According to HSE, the F-Y pair (F_O–Y_Hf) in polar orthorhombic HfO2 (space group Pca2_1, no. 29) (charge -1, spin 1/2, on the O site with 3 Hf at a mean 2.10 Å, about C1 symmetry, nucleus: O with 4 Hf at 2.12 to 2.21 Å, 2.13 Å from the atom with the most spin) (remark: this charge is never the stable one; the electron may be partly the host's own) has a ¹⁷O HFC principal value Aii (lowest in magnitude) of -2.66 MHz, a ¹⁷O HFC principal value Aii (second largest in magnitude) of -3.50 MHz, a ¹⁷O principal hyperfine coupling constant (largest in magnitude) of -25.4 MHz and a core correction A1c to the ¹⁷O Fermi-contact hyperfine coupling of 4.71 MHz. According to r2SCAN+rVV10, the reaction OH* + NH3 → NH2* + H2O (surface group's replacement) on OH-terminated α-cristobalite SiO2(101) with 4.9 OH nm⁻² as single silanols (cell area 1.63 nm²) has a highest occupied orbital energy E_HOMO of the unreacted slab (vacuum level at zero) of -8.31 eV, a pre-reaction slab LUMO (vs. vacuum) of -1.60 eV and a change in outward electric dipole moment per cell on forming the activated complex from the unreacted surface of 0.17 e Å. According to GGA-PBEsol, a kink in a step parallel to the [1-10] direction on the (110) facet of Cu (space group Fm-3m, no. 225) (from the unreconstructed (15 17 -3) vicinal surface, kink spacing 7.6 Å, terrace width 9.5 Å) (remark: the same calculation in r2SCAN+rVV10 missed its lab check; not converged with the slab's thickness or the k-mesh) has an average thermal kink spacing estimated at 25 °C for non-interacting kinks of 100 nm. According to r2SCAN+rVV10, the reaction Si3H8(g) → Si3H7* + H* (dissociative adsorption) at the two atoms of one dimer (bare Si and bare Si) on otherwise Cl-covered Si(001)-2×1 (2.36 nm² cell) has a length of the new Si-Si bond in the product of 2.36 Å and a newly formed H–Si bond distance in the final state of 1.49 angstrom. According to HSE, the B-F pair (B_Si–F_i) in 4H-SiC (space group P6_3mc, no. 186) (4H polytype, charge -1, spin 1/2, on the quasi-cubic site of Si, about C1 symmetry, nucleus: Si with 4 C at 1.80 to 1.91 Å, 1.8 Å from the atom with the most spin) (remark: this charge is never the stable one; the isotropic part lacks core polarization) has a ²⁹Si Fermi contact term of -7.70 MHz and an axial spin-dipolar term b of the ²⁹Si A-tensor (A∥ = a_iso + 2b) of -2.63 MHz. According to rev-vdW-DF2, RhCl(PF3)2* dissociation into RhCl(PF3)* and PF3* on H-precovered Rh(211) (11.2 H/nm²) (supercell area of 1.78 nm²) (remark: this method missed its lab check on clean surfaces' barriers; an earlier saddle may be higher; a reactant or product has no intact minimum) has a transition-state energy referenced to the vapor-phase reactant of -3.32 eV. According to HSE, the Mg-Zn pair (Mg_Al–Zn_Al) in α-Al2O3 (charge +1, spin 3/2, about C1 symmetry, nucleus: O with 3 Al at 1.84 to 1.96 Å and 1 Zn at 1.93 Å, 6.58 Å from the atom with the most spin) has a p-orbital spin population in the atom's PAW sphere of 0.154 electrons. At the HSE level, Se on O's site in monoclinic ZrO2 (space group P21/c) (charge -1, spin 1/2, on the O site with 3 Zr at a mean 2.09 Å, about C1 symmetry, nucleus: Zr with 7 O at 2.04 to 2.34 Å and 1 Se at 3.42 Å, 4.03 Å from the atom with the most spin) (remark: hardly checked against measurements for such a metal; the orbital term is left out, and may be large; the isotropic part lacks core polarization) shows a b(⁹¹Zr) (axial hf coupling, A∥ = a + 2b) of 0.86 MHz.